Relaxed structures from a DFT study of these cases:
- a 2-atom Ti cluster on bare monoclinic HfO2(-111)
- a single Ti adatom on bare monoclinic HfO2(-111)
- a 3-atom Ti cluster on bare monoclinic HfO2(-111)
- a 4-atom Ti cluster on bare monoclinic HfO2(-111)
- a 5-atom Ti cluster on bare monoclinic HfO2(-111)
- a 6-atom Ti cluster on bare monoclinic HfO2(-111)

They can include metastable forms and reference structures, such as a clean host or a free molecule. Learned potentials proposed many of the starting structures, and made any amorphous part.

A slab (Hf36O72Ti4, net moment 4 μB), relaxed in r2SCAN+rVV10 with the first 36 atoms held:
112
Lattice="11.8704 0 0 -4.9449 11.0328 0 0 0 27.3" pbc="T T F"
O 7.924 3.174 2
O 2.319 6.852 2
O -3.286 10.529 2
O 10.59 0.416 2.448
O 4.985 4.093 2.448
O -0.62 7.771 2.448
O 4.385 0.5 2.553
O -1.22 4.177 2.553
O 5.045 7.855 2.553
O 8.164 0.628 2.949
Hf 9.442 2.306 2.904
O 2.559 4.306 2.949
Hf 3.837 5.984 2.904
O -3.046 7.983 2.949
Hf -1.768 9.662 2.904
O 1.771 1.988 3.136
O 8.036 5.665 3.136
O 2.431 9.343 3.136
Hf 3.79 2.556 3.16
Hf -1.815 6.234 3.16
Hf 4.451 9.911 3.16
Hf 6.25 0.095 3.445
Hf 0.579 0.316 3.425
Hf 0.645 3.772 3.445
Hf 6.844 3.994 3.425
Hf 6.91 7.45 3.445
Hf 1.239 7.671 3.425
O 5.826 2.098 3.943
O 0.221 5.776 3.943
O 6.486 9.454 3.943
O -0.571 2.208 4.154
O 5.695 5.886 4.154
O 0.09 9.564 4.154
O 8.513 3.06 4.492
O 2.908 6.738 4.492
O -2.697 10.416 4.492
O 3.723 2.897 5.134
O -1.86 6.565 5.127
O 4.389 10.247 5.136
O 6.63 0.146 5.503
O 1.043 3.863 5.507
O 7.296 7.534 5.492
O 0.225 0.272 5.734
O 6.485 3.956 5.723
O 0.902 7.624 5.732
Hf -0.103 5.69 6.029
Hf 6.137 9.385 6.028
Hf 5.476 2.034 6.063
O 4.214 0.422 6.23
O -1.382 4.111 6.2
O 4.875 7.783 6.194
Hf -0.282 2.26 6.301
Hf 5.973 5.916 6.269
Hf 0.375 9.593 6.271
Hf 8.531 3.51 6.477
Hf 2.939 7.213 6.497
O -1.583 9.034 6.54
Hf -2.687 10.906 6.487
O 9.654 1.663 6.568
O 4.042 5.361 6.595
Hf -2.829 7.453 6.705
Hf 8.369 0.1 6.751
Hf 2.798 3.734 6.787
O 8.041 5.509 7.019
O 1.739 1.847 7.074
O 2.422 9.192 7.098
O 7.231 1.928 7.209
O 1.625 5.607 7.3
O -4.01 9.271 7.27
O -1.06 6.601 7.627
O 4.493 2.869 7.657
O 5.189 10.219 7.66
O -0.324 2.7 8.333
O 6.047 6.415 8.3
O 0.356 9.953 8.312
O 8.899 3.598 8.589
O 3.255 7.255 8.63
O -2.424 10.87 8.58
O 8.08 0.021 8.842
O -3.172 7.367 8.793
O 2.416 3.687 8.901
Hf 7.798 5.422 9.204
Hf 2.014 5.695 9.347
Hf 2.103 9.156 9.331
Hf -3.636 9.332 9.319
Hf 1.31 1.81 9.378
Hf 7.637 2.057 9.397
O 6.409 3.816 9.474
Hf -1.093 6.968 9.581
Hf 5.13 10.515 9.635
O 0.205 0.075 9.68
O 5.65 1.38 9.682
O 0.931 7.52 9.725
Hf 4.414 3.166 9.765
O 0.1 5.2 9.845
Hf -0.678 10.798 9.791
Hf 5.074 7.067 9.88
O 6.369 8.747 9.915
Hf -1.24 3.579 9.956
O -1.757 8.972 10.236
O 3.187 1.577 10.285
O 3.852 5.33 10.268
O -2.289 5.497 10.277
O 3.927 8.992 10.341
O 9.58 1.502 10.384
O 0.314 2.666 10.817
O 6.615 6.022 10.83
O 1.015 10.114 10.842
Ti 6.801 4.071 11.538
Ti 6.309 0.919 11.631
Ti 8.57 2.059 12
Ti 5.43 2.653 13.057

A slab (Hf36O72Ti4, net moment 4 μB), relaxed in PBEsol with the first 36 atoms held:
112
Lattice="11.8704 0 0 -4.9449 11.0328 0 0 0 27.3" pbc="T T F"
O 7.924 3.174 2
O 2.319 6.852 2
O -3.286 10.529 2
O 10.59 0.416 2.448
O 4.985 4.093 2.448
O -0.62 7.771 2.448
O 4.385 0.5 2.553
O -1.22 4.177 2.553
O 5.045 7.855 2.553
O 8.164 0.628 2.949
Hf 9.442 2.306 2.904
O 2.559 4.306 2.949
Hf 3.837 5.984 2.904
O -3.046 7.983 2.949
Hf -1.768 9.662 2.904
O 1.771 1.988 3.136
O 8.036 5.665 3.136
O 2.431 9.343 3.136
Hf 3.79 2.556 3.16
Hf -1.815 6.234 3.16
Hf 4.451 9.911 3.16
Hf 6.25 0.095 3.445
Hf 0.579 0.316 3.425
Hf 0.645 3.772 3.445
Hf 6.844 3.994 3.425
Hf 6.91 7.45 3.445
Hf 1.239 7.671 3.425
O 5.826 2.098 3.943
O 0.221 5.776 3.943
O 6.486 9.454 3.943
O -0.571 2.208 4.154
O 5.695 5.886 4.154
O 0.09 9.564 4.154
O 8.513 3.06 4.492
O 2.908 6.738 4.492
O -2.697 10.416 4.492
O 3.728 2.898 5.123
O -1.866 6.559 5.132
O 4.387 10.236 5.136
O 6.63 0.152 5.503
O 1.034 3.865 5.501
O 7.292 7.535 5.493
O 0.226 0.258 5.733
O 6.482 3.953 5.716
O 0.902 7.625 5.728
Hf 5.482 2.027 6.044
Hf -0.116 5.687 6.024
Hf 6.136 9.376 6.022
O 4.215 0.415 6.225
O -1.376 4.103 6.222
O 4.871 7.779 6.204
Hf -0.28 2.247 6.3
Hf 5.979 5.916 6.273
Hf 0.376 9.594 6.274
Hf 8.526 3.52 6.487
Hf 2.931 7.214 6.496
Hf -2.685 10.891 6.483
O 9.644 1.667 6.552
O 4.037 5.365 6.602
O -1.58 9.025 6.554
Hf -2.836 7.436 6.728
Hf 8.371 0.108 6.752
Hf 2.784 3.744 6.757
O 1.762 1.839 7.037
O 8.024 5.511 7.023
O 2.418 9.194 7.102
O 7.229 1.94 7.214
O 1.615 5.609 7.289
O -4.006 9.252 7.28
O 4.476 2.865 7.621
O -1.068 6.592 7.638
O 5.192 10.226 7.648
O -0.325 2.566 8.328
O 6.036 6.423 8.305
O 0.364 9.964 8.315
O 8.924 3.634 8.608
O 3.206 7.259 8.641
O -2.44 10.885 8.593
O 8.076 0.029 8.834
O -3.163 7.338 8.826
O 2.387 3.678 8.857
Hf 1.342 1.753 9.334
Hf 7.734 5.415 9.27
Hf 1.983 5.69 9.333
Hf 2.092 9.176 9.337
Hf -3.631 9.321 9.323
Hf 7.674 2.081 9.384
O 6.39 3.823 9.399
O 5.659 1.408 9.646
Hf -1.105 6.96 9.594
Hf 5.137 10.512 9.618
O 0.219 0.042 9.723
Hf 4.384 3.179 9.662
O 0.053 5.194 9.823
O 0.9 7.531 9.75
Hf -0.661 10.811 9.801
Hf 5.037 7.088 9.862
O 6.366 8.731 9.901
Hf -1.186 3.498 9.993
O 3.813 5.303 10.239
O -1.744 8.967 10.23
O 9.616 1.482 10.322
O 3.237 1.588 10.288
O 3.924 9.002 10.329
O -2.342 5.54 10.48
O 0.401 2.634 10.792
O 6.467 6.024 10.874
O 1.044 10.199 10.861
Ti 6.551 4.023 11.469
Ti 6.235 1.053 11.582
Ti 8.676 2.064 12.003
Ti 8.733 4.511 12.006

A slab (Hf36O72Ti4, net moment 4 μB), relaxed in rev-vdW-DF2 with the first 36 atoms held:
112
Lattice="11.8704 0 0 -4.9449 11.0328 0 0 0 27.3" pbc="T T F"
O 7.924 3.174 2
O 2.319 6.852 2
O -3.286 10.529 2
O 10.59 0.416 2.448
O 4.985 4.093 2.448
O -0.62 7.771 2.448
O 4.385 0.5 2.553
O -1.22 4.177 2.553
O 5.045 7.855 2.553
O 8.164 0.628 2.949
Hf 9.442 2.306 2.904
O 2.559 4.306 2.949
Hf 3.837 5.984 2.904
O -3.046 7.983 2.949
Hf -1.768 9.662 2.904
O 1.771 1.988 3.136
O 8.036 5.665 3.136
O 2.431 9.343 3.136
Hf 3.79 2.556 3.16
Hf -1.815 6.234 3.16
Hf 4.451 9.911 3.16
Hf 6.25 0.095 3.445
Hf 0.579 0.316 3.425
Hf 0.645 3.772 3.445
Hf 6.844 3.994 3.425
Hf 6.91 7.45 3.445
Hf 1.239 7.671 3.425
O 5.826 2.098 3.943
O 0.221 5.776 3.943
O 6.486 9.454 3.943
O -0.571 2.208 4.154
O 5.695 5.886 4.154
O 0.09 9.564 4.154
O 8.513 3.06 4.492
O 2.908 6.738 4.492
O -2.697 10.416 4.492
O 3.726 2.901 5.138
O -1.871 6.557 5.147
O 4.383 10.238 5.151
O 6.635 0.154 5.517
O 1.037 3.866 5.515
O 7.298 7.536 5.507
O 6.481 3.951 5.738
O 0.898 7.622 5.747
O 0.222 0.256 5.754
Hf -0.116 5.691 6.045
Hf 6.136 9.379 6.043
Hf 5.482 2.029 6.067
O 4.214 0.414 6.245
O -1.379 4.103 6.249
O 4.869 7.779 6.225
Hf -0.28 2.246 6.326
Hf 5.979 5.916 6.298
Hf 0.376 9.593 6.296
Hf 8.524 3.511 6.511
Hf 2.928 7.209 6.517
Hf -2.687 10.885 6.504
O 9.642 1.661 6.572
O 4.037 5.36 6.624
O -1.583 9.02 6.568
Hf 8.367 0.097 6.784
Hf 2.782 3.736 6.784
Hf -2.838 7.427 6.756
O 1.763 1.835 7.064
O 8.024 5.505 7.059
O 2.418 9.19 7.129
O 7.223 1.934 7.259
O 1.609 5.604 7.327
O -4.013 9.247 7.319
O 4.479 2.857 7.663
O -1.062 6.591 7.679
O 5.195 10.218 7.694
O -0.33 2.555 8.369
O 6.024 6.412 8.351
O 0.354 9.946 8.357
O -2.433 10.879 8.626
O 8.918 3.63 8.659
O 3.209 7.255 8.677
O 8.069 0.021 8.884
O 2.387 3.67 8.902
O -3.165 7.332 8.869
Hf 7.731 5.41 9.325
Hf 1.34 1.753 9.392
Hf 7.663 2.067 9.45
Hf 1.98 5.683 9.385
Hf 2.089 9.169 9.394
Hf -3.634 9.316 9.376
O 6.385 3.82 9.461
O 5.651 1.397 9.706
Hf 4.383 3.171 9.722
Hf -1.108 6.958 9.651
Hf 5.135 10.509 9.678
O 0.22 0.04 9.788
O 0.9 7.522 9.82
O 0.047 5.182 9.861
Hf 5.03 7.082 9.926
Hf -0.665 10.802 9.858
Hf -1.197 3.494 10.05
O 6.364 8.723 9.959
O 3.805 5.298 10.314
O -1.755 8.963 10.306
O 9.613 1.481 10.384
O 3.228 1.577 10.368
O 3.916 8.995 10.408
O -2.345 5.539 10.55
O 0.4 2.633 10.86
O 6.474 6.025 10.944
O 1.041 10.184 10.926
Ti 6.551 4.016 11.561
Ti 6.241 1.046 11.68
Ti 8.696 2.061 12.101
Ti 8.746 4.521 12.111

A slab (Hf36O72Ti4), relaxed in PBEsol with the first 36 atoms held:
112
Lattice="11.8704 0 0 -4.9449 11.0328 0 0 0 27.3" pbc="T T F"
O 7.924 3.174 2
O 2.319 6.852 2
O -3.286 10.529 2
O 10.59 0.416 2.448
O 4.985 4.093 2.448
O -0.62 7.771 2.448
O 4.385 0.5 2.553
O -1.22 4.177 2.553
O 5.045 7.855 2.553
O 8.164 0.628 2.949
Hf 9.442 2.306 2.904
O 2.559 4.306 2.949
Hf 3.837 5.984 2.904
O -3.046 7.983 2.949
Hf -1.768 9.662 2.904
O 1.771 1.988 3.136
O 8.036 5.665 3.136
O 2.431 9.343 3.136
Hf 3.79 2.556 3.16
Hf -1.815 6.234 3.16
Hf 4.451 9.911 3.16
Hf 6.25 0.095 3.445
Hf 0.579 0.316 3.425
Hf 0.645 3.772 3.445
Hf 6.844 3.994 3.425
Hf 6.91 7.45 3.445
Hf 1.239 7.671 3.425
O 5.826 2.098 3.943
O 0.221 5.776 3.943
O 6.486 9.454 3.943
O -0.571 2.208 4.154
O 5.695 5.886 4.154
O 0.09 9.564 4.154
O 8.513 3.06 4.492
O 2.908 6.738 4.492
O -2.697 10.416 4.492
O 3.722 2.896 5.134
O -1.86 6.565 5.128
O 4.39 10.241 5.132
O 6.625 0.147 5.499
O 1.04 3.865 5.504
O 7.294 7.537 5.492
O 0.227 0.27 5.729
O 6.48 3.952 5.719
O 0.901 7.621 5.729
Hf -0.11 5.686 6.024
Hf 6.136 9.378 6.021
Hf 5.473 2.029 6.052
O 4.21 0.421 6.228
O -1.383 4.106 6.201
O 4.871 7.78 6.192
Hf -0.282 2.26 6.302
Hf 5.977 5.917 6.267
Hf 0.378 9.593 6.269
Hf 8.523 3.511 6.479
Hf 2.934 7.209 6.497
Hf -2.693 10.905 6.485
O 9.653 1.663 6.566
O 4.04 5.36 6.598
O -1.58 9.037 6.552
Hf 8.371 0.099 6.742
Hf -2.828 7.451 6.714
Hf 2.79 3.739 6.782
O 8.037 5.509 7.011
O 1.734 1.849 7.071
O 2.417 9.188 7.092
O 7.228 1.924 7.2
O 1.622 5.602 7.297
O -4.005 9.27 7.269
O -1.065 6.593 7.626
O 5.191 10.223 7.645
O 4.486 2.869 7.655
O -0.324 2.688 8.34
O 6.041 6.427 8.29
O 0.372 9.974 8.31
O 8.911 3.585 8.587
O 3.229 7.26 8.637
O -2.435 10.893 8.588
O 8.08 0.007 8.823
O -3.164 7.368 8.802
O 2.408 3.683 8.893
Hf 7.773 5.429 9.215
Hf 2.004 5.697 9.342
Hf 2.106 9.15 9.328
Hf -3.633 9.337 9.315
Hf 1.315 1.809 9.382
Hf 7.665 2.035 9.372
O 6.416 3.801 9.451
Hf -1.105 6.95 9.582
Hf 5.132 10.511 9.621
O 0.206 0.076 9.684
O 5.657 1.41 9.69
Hf 4.417 3.197 9.724
O 0.916 7.519 9.738
O 0.088 5.189 9.838
Hf -0.683 10.792 9.781
Hf 5.083 7.073 9.878
O 6.372 8.756 9.906
Hf -1.252 3.559 9.961
O 3.851 5.31 10.248
O -1.752 8.981 10.228
O 3.228 1.593 10.297
O -2.296 5.482 10.307
O 3.932 8.996 10.337
O 9.552 1.464 10.396
O 0.305 2.652 10.819
O 6.575 6.056 10.832
O 1.038 10.139 10.847
Ti 7 4.077 11.445
Ti 6.176 0.954 11.586
Ti 8.451 1.924 12.023
Ti 6.055 2.918 13.153

A slab (Hf36O72Ti4, net moment 2 μB), relaxed in rev-vdW-DF2 with the first 36 atoms held:
112
Lattice="11.8704 0 0 -4.9449 11.0328 0 0 0 27.3" pbc="T T F"
O 7.924 3.174 2
O 2.319 6.852 2
O -3.286 10.529 2
O 10.59 0.416 2.448
O 4.985 4.093 2.448
O -0.62 7.771 2.448
O 4.385 0.5 2.553
O -1.22 4.177 2.553
O 5.045 7.855 2.553
O 8.164 0.628 2.949
Hf 9.442 2.306 2.904
O 2.559 4.306 2.949
Hf 3.837 5.984 2.904
O -3.046 7.983 2.949
Hf -1.768 9.662 2.904
O 1.771 1.988 3.136
O 8.036 5.665 3.136
O 2.431 9.343 3.136
Hf 3.79 2.556 3.16
Hf -1.815 6.234 3.16
Hf 4.451 9.911 3.16
Hf 6.25 0.095 3.445
Hf 0.579 0.316 3.425
Hf 0.645 3.772 3.445
Hf 6.844 3.994 3.425
Hf 6.91 7.45 3.445
Hf 1.239 7.671 3.425
O 5.826 2.098 3.943
O 0.221 5.776 3.943
O 6.486 9.454 3.943
O -0.571 2.208 4.154
O 5.695 5.886 4.154
O 0.09 9.564 4.154
O 8.513 3.06 4.492
O 2.908 6.738 4.492
O -2.697 10.416 4.492
O 3.72 2.899 5.148
O -1.865 6.564 5.142
O 4.385 10.245 5.15
O 6.632 0.149 5.515
O 1.044 3.866 5.519
O 7.299 7.538 5.506
O 6.48 3.95 5.74
O 0.223 0.268 5.751
O 0.898 7.618 5.751
Hf -0.109 5.688 6.045
Hf 6.134 9.384 6.044
Hf 5.474 2.03 6.077
O 4.209 0.419 6.245
O -1.386 4.105 6.225
O 4.869 7.78 6.213
Hf -0.281 2.26 6.329
Hf 5.974 5.918 6.289
Hf 0.379 9.594 6.292
Hf 8.521 3.5 6.497
Hf 2.931 7.204 6.519
Hf -2.694 10.899 6.507
O 9.651 1.657 6.588
O 4.039 5.355 6.618
O -1.581 9.031 6.568
Hf -2.829 7.445 6.739
Hf 8.367 0.091 6.782
Hf 2.79 3.728 6.811
O 8.036 5.505 7.045
O 1.738 1.844 7.097
O 2.419 9.185 7.122
O 7.221 1.919 7.248
O 1.616 5.596 7.338
O -4.013 9.264 7.308
O 4.488 2.858 7.696
O -1.062 6.586 7.668
O 5.192 10.213 7.696
O 6.033 6.412 8.334
O 0.362 9.965 8.348
O -0.329 2.671 8.384
O 8.907 3.59 8.623
O -2.426 10.882 8.622
O 3.244 7.252 8.672
O -3.17 7.357 8.84
O 8.074 0.008 8.883
O 2.407 3.674 8.94
Hf 7.784 5.414 9.246
Hf 1.315 1.802 9.44
Hf 7.659 2.046 9.445
Hf 2.001 5.689 9.396
Hf 2.101 9.148 9.385
Hf -3.637 9.328 9.368
O 6.405 3.806 9.509
Hf -1.109 6.943 9.639
O 0.205 0.068 9.747
Hf 5.126 10.512 9.687
O 5.65 1.397 9.755
Hf 4.407 3.183 9.789
O 0.916 7.511 9.787
Hf -0.682 10.783 9.844
O 0.085 5.179 9.898
Hf 5.076 7.064 9.936
Hf -1.258 3.542 10.025
O 6.37 8.741 9.971
O 3.846 5.308 10.326
O -1.763 8.968 10.3
O 9.557 1.487 10.45
O 3.214 1.576 10.379
O -2.311 5.474 10.368
O 3.924 8.986 10.412
O 0.313 2.647 10.89
O 6.607 6.03 10.886
O 1.028 10.109 10.907
Ti 6.871 4.061 11.578
Ti 6.219 0.947 11.669
Ti 8.477 1.974 12.119
Ti 6.008 2.789 13.374

A slab (Hf36O72Ti5, net moment 4 μB), relaxed in r2SCAN+rVV10 with the first 36 atoms held:
113
Lattice="11.8704 0 0 -4.9449 11.0328 0 0 0 27.3" pbc="T T F"
O 7.924 3.174 2
O 2.319 6.852 2
O -3.286 10.529 2
O 10.59 0.416 2.448
O 4.985 4.093 2.448
O -0.62 7.771 2.448
O 4.385 0.5 2.553
O -1.22 4.177 2.553
O 5.045 7.855 2.553
O 8.164 0.628 2.949
Hf 9.442 2.306 2.904
O 2.559 4.306 2.949
Hf 3.837 5.984 2.904
O -3.046 7.983 2.949
Hf -1.768 9.662 2.904
O 1.771 1.988 3.136
O 8.036 5.665 3.136
O 2.431 9.343 3.136
Hf 3.79 2.556 3.16
Hf -1.815 6.234 3.16
Hf 4.451 9.911 3.16
Hf 6.25 0.095 3.445
Hf 0.579 0.316 3.425
Hf 0.645 3.772 3.445
Hf 6.844 3.994 3.425
Hf 6.91 7.45 3.445
Hf 1.239 7.671 3.425
O 5.826 2.098 3.943
O 0.221 5.776 3.943
O 6.486 9.454 3.943
O -0.571 2.208 4.154
O 5.695 5.886 4.154
O 0.09 9.564 4.154
O 8.513 3.06 4.492
O 2.908 6.738 4.492
O -2.697 10.416 4.492
O 3.733 2.87 5.133
O -1.873 6.562 5.137
O 4.381 10.245 5.127
O 6.64 0.179 5.505
O 1.029 3.859 5.494
O 7.29 7.503 5.503
O 0.218 0.28 5.716
O 6.502 3.945 5.728
O 0.89 7.617 5.738
Hf 5.496 2.015 6.029
Hf -0.125 5.703 6.03
Hf 6.138 9.389 6.054
O -1.387 4.105 6.213
O 4.234 0.429 6.252
Hf -0.288 2.239 6.281
Hf 5.981 5.91 6.28
O 4.884 7.771 6.254
Hf 0.378 9.597 6.302
Hf 8.541 3.539 6.498
O 4.014 5.352 6.544
Hf 2.928 7.208 6.483
Hf -2.688 10.88 6.476
O 9.645 1.687 6.595
O -1.565 9.024 6.561
Hf 2.766 3.757 6.726
Hf -2.842 7.452 6.749
Hf 8.395 0.066 6.766
O 1.758 1.837 7.031
O 8.027 5.514 7.087
O 2.434 9.189 7.056
O -3.977 9.296 7.204
O 7.23 1.932 7.285
O 1.598 5.583 7.288
O 4.547 2.947 7.625
O 5.145 10.242 7.626
O -1.069 6.556 7.659
O -0.236 2.722 8.326
O 5.94 6.207 8.33
O 0.371 9.897 8.337
O 8.819 3.571 8.639
O 3.151 7.229 8.607
O -2.323 10.99 8.591
O 2.441 3.667 8.825
O -3.165 7.354 8.83
O 3.04 11.016 8.879
Hf 1.461 1.744 9.3
Hf 7.597 2.005 9.334
Hf 1.968 5.642 9.336
Hf 2.026 9.081 9.319
O 0.142 0.134 9.441
Hf 7.693 5.487 9.361
Hf -3.579 9.396 9.374
Hf 4.526 3.308 9.582
Hf -1.137 6.833 9.632
O 6.285 8.746 9.579
O 5.651 1.485 9.688
Hf 5.062 10.522 9.7
O 6.528 3.821 9.805
Hf 4.966 7.135 9.82
O 0.876 7.409 9.755
Hf -1.225 3.394 9.892
O 0.103 5.048 9.899
Hf -0.619 10.918 9.864
O 3.853 5.295 10.239
O -1.648 8.848 10.239
O 9.429 1.618 10.25
O -2.342 5.317 10.345
O 3.864 8.947 10.327
O 3.302 1.889 10.442
O 6.658 6.503 10.846
O 0.229 2.333 10.89
O 1.018 9.982 10.88
Ti 0.45 0.261 11.546
Ti 6.843 8.499 11.643
Ti -2.383 9.47 12.027
Ti 2.926 0.945 12.194
Ti 0.164 10.364 12.584

A slab (Hf36O72Ti5, net moment 2 μB), relaxed in r2SCAN+rVV10 with the first 36 atoms held:
113
Lattice="11.8704 0 0 -4.9449 11.0328 0 0 0 27.3" pbc="T T F"
O 7.924 3.174 2
O 2.319 6.852 2
O -3.286 10.529 2
O 10.59 0.416 2.448
O 4.985 4.093 2.448
O -0.62 7.771 2.448
O 4.385 0.5 2.553
O -1.22 4.177 2.553
O 5.045 7.855 2.553
O 8.164 0.628 2.949
Hf 9.442 2.306 2.904
O 2.559 4.306 2.949
Hf 3.837 5.984 2.904
O -3.046 7.983 2.949
Hf -1.768 9.662 2.904
O 1.771 1.988 3.136
O 8.036 5.665 3.136
O 2.431 9.343 3.136
Hf 3.79 2.556 3.16
Hf -1.815 6.234 3.16
Hf 4.451 9.911 3.16
Hf 6.25 0.095 3.445
Hf 0.579 0.316 3.425
Hf 0.645 3.772 3.445
Hf 6.844 3.994 3.425
Hf 6.91 7.45 3.445
Hf 1.239 7.671 3.425
O 5.826 2.098 3.943
O 0.221 5.776 3.943
O 6.486 9.454 3.943
O -0.571 2.208 4.154
O 5.695 5.886 4.154
O 0.09 9.564 4.154
O 8.513 3.06 4.492
O 2.908 6.738 4.492
O -2.697 10.416 4.492
O 3.736 2.881 5.134
O -1.868 6.564 5.136
O 4.386 10.247 5.114
O 6.634 0.187 5.498
O 1.033 3.862 5.5
O 7.292 7.506 5.504
O 0.218 0.277 5.721
O 6.501 3.944 5.735
O 0.887 7.611 5.735
Hf 5.488 2.017 6.029
Hf -0.124 5.706 6.031
Hf 6.153 9.376 6.039
O 4.234 0.426 6.248
O -1.388 4.103 6.206
O 4.884 7.765 6.237
Hf -0.288 2.237 6.275
Hf 5.981 5.912 6.294
Hf 0.373 9.595 6.3
Hf 8.543 3.54 6.492
O 4.014 5.35 6.549
Hf 2.933 7.217 6.491
O -1.568 9.022 6.549
Hf -2.678 10.876 6.493
O 9.645 1.679 6.601
Hf 8.381 0.062 6.731
Hf 2.768 3.759 6.733
Hf -2.838 7.456 6.75
O 1.759 1.83 7.036
O 2.415 9.197 7.026
O 8.049 5.518 7.067
O -3.976 9.299 7.207
O 7.218 1.926 7.287
O 1.61 5.599 7.298
O 4.537 2.925 7.64
O 5.12 10.201 7.585
O -1.062 6.556 7.661
O -0.226 2.744 8.31
O 5.961 6.197 8.334
O 0.314 9.871 8.344
O 8.816 3.562 8.629
O 3.181 7.275 8.648
O -2.317 10.991 8.635
O 2.435 3.659 8.829
O -3.136 7.38 8.832
O 3.049 11.009 8.843
Hf 1.469 1.739 9.284
Hf 7.577 1.997 9.327
Hf 7.693 5.469 9.32
Hf 1.98 5.656 9.338
Hf 1.974 9.115 9.327
O 0.095 0.163 9.405
Hf -3.592 9.414 9.387
Hf 4.505 3.281 9.599
Hf -1.14 6.85 9.635
O 6.292 8.732 9.558
Hf 5.061 10.58 9.601
O 5.636 1.486 9.785
O 6.519 3.805 9.779
O 0.872 7.402 9.751
Hf -1.229 3.429 9.858
O 0.117 5.05 9.898
Hf 4.968 7.114 9.889
Hf -0.554 10.837 10.027
O 9.432 1.618 10.212
O 3.858 5.269 10.241
O -2.322 5.311 10.317
O -1.636 8.865 10.333
O 3.25 1.884 10.506
O 3.837 9.032 10.481
O 6.744 6.461 10.803
O 1.059 9.997 10.806
O 0.207 2.344 10.883
Ti 0.151 0.358 11.531
Ti 6.829 8.358 11.617
Ti -2.603 9.491 12.038
Ti 2.538 0.919 12.115
Ti 4.737 9.191 12.225

A slab (Hf36O72Ti5, net moment 6 μB), relaxed in r2SCAN+rVV10 with the first 36 atoms held:
113
Lattice="11.8704 0 0 -4.9449 11.0328 0 0 0 27.3" pbc="T T F"
O 7.924 3.174 2
O 2.319 6.852 2
O -3.286 10.529 2
O 10.59 0.416 2.448
O 4.985 4.093 2.448
O -0.62 7.771 2.448
O 4.385 0.5 2.553
O -1.22 4.177 2.553
O 5.045 7.855 2.553
O 8.164 0.628 2.949
Hf 9.442 2.306 2.904
O 2.559 4.306 2.949
Hf 3.837 5.984 2.904
O -3.046 7.983 2.949
Hf -1.768 9.662 2.904
O 1.771 1.988 3.136
O 8.036 5.665 3.136
O 2.431 9.343 3.136
Hf 3.79 2.556 3.16
Hf -1.815 6.234 3.16
Hf 4.451 9.911 3.16
Hf 6.25 0.095 3.445
Hf 0.579 0.316 3.425
Hf 0.645 3.772 3.445
Hf 6.844 3.994 3.425
Hf 6.91 7.45 3.445
Hf 1.239 7.671 3.425
O 5.826 2.098 3.943
O 0.221 5.776 3.943
O 6.486 9.454 3.943
O -0.571 2.208 4.154
O 5.695 5.886 4.154
O 0.09 9.564 4.154
O 8.513 3.06 4.492
O 2.908 6.738 4.492
O -2.697 10.416 4.492
O 3.725 2.888 5.131
O -1.879 6.568 5.129
O 4.401 10.244 5.133
O 6.638 0.181 5.5
O 1.024 3.822 5.504
O 7.308 7.543 5.509
O 0.235 0.264 5.728
O 6.501 3.952 5.739
O 0.877 7.63 5.726
Hf 5.464 2.044 6.047
Hf 6.151 9.369 6.032
Hf -0.114 5.7 6.056
O 4.215 0.42 6.199
O -1.388 4.092 6.247
O 4.883 7.791 6.205
Hf -0.289 2.238 6.266
Hf 5.978 5.943 6.321
Hf 0.376 9.595 6.268
Hf 8.527 3.532 6.48
Hf 2.919 7.188 6.481
Hf -2.662 10.877 6.481
O 9.621 1.678 6.551
O 4.049 5.354 6.557
O -1.564 9.034 6.595
Hf 8.372 0.094 6.721
Hf 2.795 3.779 6.763
Hf -2.809 7.417 6.763
O 2.43 9.195 7.019
O 1.757 1.821 7.061
O 8.034 5.513 7.061
O 1.633 5.601 7.213
O 7.201 1.925 7.297
O -3.985 9.289 7.305
O 4.53 2.883 7.649
O -1.122 6.538 7.634
O 5.2 10.278 7.642
O -0.32 2.543 8.33
O 5.995 6.366 8.339
O 0.424 10.064 8.308
O 8.756 3.545 8.62
O 3.29 7.301 8.574
O -2.361 10.945 8.635
O 8.028 0.018 8.818
O 2.442 3.639 8.836
O -3.202 7.351 8.883
Hf 1.432 1.744 9.223
Hf 2.176 9.079 9.217
Hf 7.55 1.979 9.344
Hf 7.635 5.442 9.28
Hf -3.618 9.354 9.349
Hf 2.036 5.71 9.408
O 0.804 7.495 9.401
Hf 5.16 10.639 9.597
O 0.254 0.155 9.747
Hf 4.4 3.132 9.746
O 0.04 5.055 9.652
Hf -1.185 6.861 9.697
Hf -1.309 3.44 9.842
O 6.486 3.765 9.849
O 5.651 1.371 9.874
O 6.366 8.862 9.882
Hf -0.534 10.712 9.886
Hf 4.936 7.281 9.985
O 4.124 5.243 10.084
O 9.453 1.623 10.254
O 9.477 5.274 10.3
O -1.764 8.975 10.257
O 3.96 9.183 10.303
O 3.136 1.586 10.498
O 6.623 6.265 10.845
O 0.538 2.812 10.868
O 0.957 9.679 10.855
Ti 1.14 7.709 11.497
Ti 0.419 4.882 11.694
Ti 5.473 4.925 11.717
Ti 2.287 2.998 11.952
Ti 3.039 5.639 11.967
